First-principles data

We ran r²SCAN+rVV10 on the (011) surface plane of YbAu3 intermetallic [Pmmn, orthorhombic] and found that its work function is 4.80 eV.